{"compound": "perovskite SrTiO3 with 1 Sr replaced by Zn in a supercell of 4 formula units", "system": "stress-free, space group Pm, pseudocubic axes a ≤ b ≤ c", "method": "r2SCAN+rVV10", "remark": "not checked against measurements; omits the quantum motion that keeps real SrTiO3 non-polar; includes local shifts around the defects", "mean polar displacement of Ti along a [Å]": 0.067, "mean polar displacement of Ti along b [Å]": 0.000, "mean polar displacement of Ti along c [Å]": 0.206}
{"compound": "perovskite SrTiO3 with 1 Sr replaced by Ba in a supercell of 4 formula units", "system": "(001) film at -2% biaxial strain, space group Cmm2, pseudocubic axes a ≤ b", "method": "LDA", "remark": "not checked against measurements; for one orientation of the dopants; omits the quantum motion that keeps real SrTiO3 non-polar; includes local shifts around the defects", "mean polar displacement of Ti along a [Å]": 0.000, "mean polar displacement of Ti along b [Å]": 0.000, "mean polar displacement of Ti along c [Å]": 0.115}
{"compound": "rutile-phase TiO2 containing 2 Al in place of Ti and 1 vacant O site per 8 formula units", "system": "most stable of the arrangements considered, (101) epilayer, 50% of the pseudomorphic strain on IrO2, symmetry P1, ideal rutile lattice directions", "method": "LDA", "remark": "not checked against measurements; undoped rutile TiO2 comes out much too soft; includes local shifts around the defects", "mean polar displacement of Ti along a [Å]": 0.033, "mean polar displacement of Ti along b [Å]": 0.032, "mean polar displacement of Ti along c [Å]": 0.041, "ionic polarization from formal charges [μC/cm²]": 11.4}
{"compound": "a (110) superlattice of perovskite SrTiO3 and BaTiO3", "system": "1 and 3 cation planes in turn, stress-free, space group Pm, pseudocubic axes a ≤ b", "method": "LDA", "remark": "not checked against measurements; omits the quantum motion that keeps real SrTiO3 non-polar", "mean polar displacement of Ti along a [Å]": 0.070, "mean polar displacement of Ti along b [Å]": 0.070, "mean polar displacement of Ti along c [Å]": 0.051}
{"compound": "anatase-type TiO2 containing 1 interstitial H and 1 Ti-site Lu for every 8 formula units", "system": "most stable of the configurations considered, cell and ions relaxed without stress, Cm (No. 8), a ≤ b along the ideal anatase axes", "method": "LDA", "remark": "not checked against measurements; includes local shifts around the defects", "mean polar displacement of Ti along a [Å]": 0.000, "mean polar displacement of Ti along b [Å]": 0.031, "mean polar displacement of Ti along c [Å]": 0.027, "ionic polarization from formal charges [μC/cm²]": 3.4}
{"compound": "rutile TiO2 with 1 Al for Ti and 1 Ta for Ti in 8 formula units", "system": "lowest arrangement found, (110) film at +2% biaxial strain, space group P1, the ideal rutile cell's axes a ≤ b", "method": "r2SCAN+rVV10", "remark": "not checked against measurements; for one orientation of the dopants; undoped rutile TiO2 comes out much too soft; includes local shifts around the defects", "mean polar displacement of Ti along a [Å]": 0.024, "mean polar displacement of Ti along b [Å]": 0.046, "mean polar displacement of Ti along c [Å]": 0.045}
{"compound": "Ge-doped rutile TiO2 (4 Ge replacing Ti in 8 formula units)", "system": "space group Cm, single quasi-random configuration, relaxed stress-free cell, referred to ideal rutile axes with a ≤ b", "method": "LDA", "remark": "not checked against measurements; undoped rutile TiO2 comes out much too soft; includes local shifts around the defects", "mean polar displacement of Ti along a [Å]": 0.027, "mean polar displacement of Ti along b [Å]": 0.027, "mean polar displacement of Ti along c [Å]": 0.002}
{"compound": "anatase-type TiO2 containing 2 interstitial H and 1 Ti-site Ca for every 8 formula units", "system": "lowest-energy configuration found, zero stress, space group P1, axes of the ideal anatase cell with a ≤ b", "method": "r2SCAN+rVV10", "remark": "not checked against measurements; includes local shifts around the defects", "mean polar displacement of Ti along a [Å]": 0.003, "mean polar displacement of Ti along b [Å]": 0.039, "mean polar displacement of Ti along c [Å]": 0.044}
{"compound": "perovskite CaTiO3 with 6 Ti replaced by Sn in a supercell of 8 formula units", "system": "single SQS, zero stress, space group P21, pseudocubic axes with a ≤ b ≤ c", "method": "PBEsol", "remark": "not checked against measurements; includes local shifts around the defects", "mean polar displacement of Ti along a [Å]": 0.000, "mean polar displacement of Ti along b [Å]": 0.106, "mean polar displacement of Ti along c [Å]": 0.000, "ionic polarization from formal charges [μC/cm²]": 5.1}
{"compound": "TiO2 (anatase, 8 f.u.) with 2 of the Ti sites occupied by Sc and 1 of the O sites vacant", "system": "lowest-energy configuration found, zero stress, space group P1, axes of the ideal anatase cell with a ≤ b", "method": "r2SCAN+rVV10", "remark": "not checked against measurements; the anatase cell is probably only metastable; the anatase cell is partly reconstructed; an anion lies between two sites, so this means little; includes local shifts around the defects", "mean polar displacement of Ti along a [Å]": 0.057, "mean polar displacement of Ti along b [Å]": 0.012, "mean polar displacement of Ti along c [Å]": 0.085, "ionic polarization from formal charges [μC/cm²]": 14.5}
{"compound": "rutile TiO2 codoped with 1 Al_Ti and 1 Ta_Ti per 8 f.u.", "system": "energetically preferred among sampled configurations, (110) thin film coherent with SnO2, Cm structure, axes a ≤ b of the rutile parent cell", "method": "r2SCAN+rVV10", "remark": "not checked against measurements; functionals give different space groups; for one orientation of the dopants; undoped rutile TiO2 comes out much too soft; includes local shifts around the defects", "mean polar displacement of Ti along a [Å]": 0.079, "mean polar displacement of Ti along b [Å]": 0.079, "mean polar displacement of Ti along c [Å]": 0.229}
{"compound": "rutile TiO2", "system": "(100) film strained 50% of the way to the lattice of IrO2, space group Pnn2, the ideal rutile cell's axes", "method": "r2SCAN+rVV10", "remark": "not checked against measurements; functionals give different space groups; undoped rutile TiO2 comes out much too soft", "mean polar displacement of Ti along a [Å]": 0.000, "mean polar displacement of Ti along b [Å]": 0.000, "mean polar displacement of Ti along c [Å]": 0.113}
{"compound": "SrTiO3 perovskite", "system": "(110) film at +2% biaxial strain, space group Cc, pseudocubic axes a ≤ b", "method": "r2SCAN+rVV10", "remark": "not checked against measurements; omits the quantum motion that keeps real SrTiO3 non-polar", "mean polar displacement of Ti along a [Å]": 0.066, "mean polar displacement of Ti along b [Å]": 0.066, "mean polar displacement of Ti along c [Å]": 0.109}
{"compound": "rutile-phase TiO2 containing 2 Al in place of Ti and 1 vacant O site per 8 formula units", "system": "energetically preferred among sampled configurations, (001) thin film coherent with RuO2, Cm structure, axes a ≤ b of the rutile parent cell", "method": "r2SCAN+rVV10", "remark": "not checked against measurements; undoped rutile TiO2 comes out much too soft; includes local shifts around the defects", "mean polar displacement of Ti along a [Å]": 0.031, "mean polar displacement of Ti along b [Å]": 0.031, "mean polar displacement of Ti along c [Å]": 0.045, "ionic polarization from formal charges [μC/cm²]": 11.2}
{"compound": "RP-type layered perovskite Ba2TiO4", "system": "(001) film at 0% biaxial strain, space group Fmm2, the ideal Ruddlesden-Popper cell's axes a ≤ b", "method": "r2SCAN+rVV10", "remark": "not checked against measurements; functionals disagree on whether it's polar", "mean polar displacement of Ti along a [Å]": 0.061, "mean polar displacement of Ti along b [Å]": 0.061, "mean polar displacement of Ti along c [Å]": 0.000}
{"compound": "rutile TiO2 with 1 Al for Ti and 1 interstitial H in 8 formula units", "system": "lowest arrangement found, (110) film at 0% biaxial strain, space group P1, the ideal rutile cell's axes a ≤ b", "method": "r2SCAN+rVV10", "remark": "not checked against measurements; undoped rutile TiO2 comes out much too soft; includes local shifts around the defects", "mean polar displacement of Ti along a [Å]": 0.041, "mean polar displacement of Ti along b [Å]": 0.003, "mean polar displacement of Ti along c [Å]": 0.048}
{"compound": "4-formula-unit SrTiO3 perovskite supercell with 1 Sc substituted for Ti and 1 F for O", "system": "zero-stress geometry in P1, lowest-energy atomic arrangement found, axes chosen so that apc ≤ bpc ≤ cpc", "method": "r2SCAN+rVV10", "remark": "not checked against measurements; functionals disagree on how polar it is; omits the quantum motion that keeps real SrTiO3 non-polar; includes local shifts around the defects", "mean polar displacement of Ti along a [Å]": 0.020, "mean polar displacement of Ti along b [Å]": 0.019, "mean polar displacement of Ti along c [Å]": 0.043}
{"compound": "rutile-phase TiO2 containing 2 Al in place of Ti and 1 vacant O site per 16 formula units", "system": "lowest-energy config. found, (001) film, ε_biaxial = 0%, SG Cm, ideal rutile axes a ≤ b", "method": "PBEsol", "remark": "not checked against measurements; functionals disagree on whether it's polar; undoped rutile TiO2 comes out much too soft; includes local shifts around the defects", "mean polar displacement of Ti along a [Å]": 0.036, "mean polar displacement of Ti along b [Å]": 0.036, "mean polar displacement of Ti along c [Å]": 0.035}
{"compound": "rutile TiO2 codoped with 1 Be_Ti and 2 Ta_Ti per 16 f.u.", "system": "lowest-energy arrangement identified, zero stress, space group Cm (No. 8), axes of the ideal rutile cell with a ≤ b", "method": "LDA", "remark": "not checked against measurements; the rutile cell is partly reconstructed; the rutile cell can't hold a distortion that may lower it; undoped rutile TiO2 comes out much too soft; includes local shifts around the defects", "mean polar displacement of Ti along a [Å]": 0.018, "mean polar displacement of Ti along b [Å]": 0.007, "mean polar displacement of Ti along c [Å]": 0.000}
{"compound": "rutile TiO2 codoped with 1 Al_Ti and 1 Ta_Ti per 8 f.u.", "system": "lowest-energy configuration found, (101) film coherently strained to RuO2, space group P1, ideal rutile axes", "method": "LDA", "remark": "not checked against measurements; for one orientation of the dopants; undoped rutile TiO2 comes out much too soft; includes local shifts around the defects", "mean polar displacement of Ti along a [Å]": 0.017, "mean polar displacement of Ti along b [Å]": 0.016, "mean polar displacement of Ti along c [Å]": 0.032, "ionic polarization from formal charges [μC/cm²]": 6.8}
{"compound": "a (001) superlattice of anatase TiO2 and HfO2", "system": "3 and 1 cation planes in turn, stress-free, space group C2, the ideal anatase cell's axes a ≤ b", "method": "PBEsol", "remark": "not checked against measurements; functionals disagree on whether it's polar", "mean polar displacement of Ti along a [Å]": 0.019, "mean polar displacement of Ti along b [Å]": 0.019, "mean polar displacement of Ti along c [Å]": 0.000}
{"compound": "perovskite SrTiO3 with 1 Ca for Ti and 1 O vacancy in 8 formula units", "system": "lowest arrangement found, stress-free, space group P1, pseudocubic axes a ≤ b ≤ c", "method": "PBEsol", "remark": "not checked against measurements; omits the quantum motion that keeps real SrTiO3 non-polar; includes local shifts around the defects", "mean polar displacement of Ti along a [Å]": 0.034, "mean polar displacement of Ti along b [Å]": 0.065, "mean polar displacement of Ti along c [Å]": 0.067}
{"compound": "rutile-phase TiO2 containing 2 Al in place of Ti and 1 vacant O site per 8 formula units", "system": "(101) epilayer, +2% biaxial strain, most stable atomic arrangement identified, sp. gr. P1, crystallographic axes of ideal rutile", "method": "PBEsol", "remark": "not checked against measurements; undoped rutile TiO2 comes out much too soft; includes local shifts around the defects", "mean polar displacement of Ti along a [Å]": 0.058, "mean polar displacement of Ti along b [Å]": 0.056, "mean polar displacement of Ti along c [Å]": 0.047}
{"compound": "Sc/Cl co-substituted rutile TiO2 (1 Ti-site Sc and 1 O-site Cl per 8 f.u.)", "system": "lowest-energy arrangement identified, zero stress, space group Cm (No. 8), axes of the ideal rutile cell with a ≤ b", "method": "PBEsol", "remark": "not checked against measurements; undoped rutile TiO2 comes out much too soft; includes local shifts around the defects", "mean polar displacement of Ti along a [Å]": 0.096, "mean polar displacement of Ti along b [Å]": 0.056, "mean polar displacement of Ti along c [Å]": 0.000}
{"compound": "perovskite CaTiO3 (1 V_Ca + 2 H_i, 8-f.u. supercell)", "system": "zero-stress geometry in P1, lowest-energy atomic arrangement found, axes chosen so that apc ≤ bpc ≤ cpc", "method": "LDA", "remark": "not checked against measurements; includes local shifts around the defects", "mean polar displacement of Ti along a [Å]": 0.029, "mean polar displacement of Ti along b [Å]": 0.023, "mean polar displacement of Ti along c [Å]": 0.084}
{"compound": "Al/F co-substituted rutile TiO2 (1 Ti-site Al and 1 O-site F per 8 f.u.)", "system": "lowest-energy config. found, (001) film, ε_biaxial = +2%, SG Cm, ideal rutile axes a ≤ b", "method": "LDA", "remark": "not checked against measurements; undoped rutile TiO2 comes out much too soft; includes local shifts around the defects", "mean polar displacement of Ti along a [Å]": 0.015, "mean polar displacement of Ti along b [Å]": 0.015, "mean polar displacement of Ti along c [Å]": 0.055}
{"compound": "a (111) superlattice of perovskite SrTiO3 and CaTiO3", "system": "1 and 3 cation planes in turn, stress-free, space group P21, pseudocubic axes a ≤ b ≤ c", "method": "PBEsol", "remark": "not checked against measurements; functionals disagree on how polar it is; omits the quantum motion that keeps real SrTiO3 non-polar", "mean polar displacement of Ti along a [Å]": 0.000, "mean polar displacement of Ti along b [Å]": 0.035, "mean polar displacement of Ti along c [Å]": 0.035}
{"compound": "(101)-oriented TiO2/SiO2 superlattice in the rutile structure", "system": "cation planes per layer: 1/1, stress: 0, space group: P21, axes: ideal rutile", "method": "PBEsol", "remark": "not checked against measurements; undoped rutile TiO2 comes out much too soft", "mean polar displacement of Ti along a [Å]": 0.000, "mean polar displacement of Ti along b [Å]": 0.122, "mean polar displacement of Ti along c [Å]": 0.000}
{"compound": "rutile-phase TiO2 containing 2 Sc in place of Ti and 1 vacant O site per 12 formula units", "system": "most stable configuration found, fully relaxed, Pm symmetry, ideal rutile axes, a ≤ b", "method": "LDA", "remark": "not checked against measurements; the rutile cell can't hold a distortion that may lower it; undoped rutile TiO2 comes out much too soft; includes local shifts around the defects", "mean polar displacement of Ti along a [Å]": 0.029, "mean polar displacement of Ti along b [Å]": 0.029, "mean polar displacement of Ti along c [Å]": 0.006}
{"compound": "Hf-doped rutile TiO2 (1 Hf replacing Ti in 8 formula units)", "system": "(110) film at +2% biaxial strain, space group Cm, the ideal rutile cell's axes a ≤ b", "method": "PBEsol", "remark": "not checked against measurements; functionals disagree on whether it's polar; for one orientation of the dopants; undoped rutile TiO2 comes out much too soft; includes local shifts around the defects", "mean polar displacement of Ti along a [Å]": 0.025, "mean polar displacement of Ti along b [Å]": 0.025, "mean polar displacement of Ti along c [Å]": 0.048}
{"compound": "(100)-oriented TiO2/SnO2 superlattice in the rutile structure", "system": "cation planes per layer: 5/1, stress: 0, space group: P2, axes: ideal rutile", "method": "PBEsol", "remark": "not checked against measurements; the rutile cell can't hold a distortion that may lower it; functionals disagree on whether it's polar; undoped rutile TiO2 comes out much too soft", "mean polar displacement of Ti along a [Å]": 0.000, "mean polar displacement of Ti along b [Å]": 0.000, "mean polar displacement of Ti along c [Å]": 0.081}
{"compound": "rutile TiO2 with 2 La for Ti and 1 W for Ti in 8 formula units", "system": "lowest arrangement found, stress-free, space group P1, the ideal rutile cell's axes a ≤ b", "method": "LDA", "remark": "not checked against measurements; the rutile cell is partly reconstructed; undoped rutile TiO2 comes out much too soft; includes local shifts around the defects", "mean polar displacement of Ti along a [Å]": 0.048, "mean polar displacement of Ti along b [Å]": 0.068, "mean polar displacement of Ti along c [Å]": 0.225, "ionic polarization from formal charges [μC/cm²]": 30.3}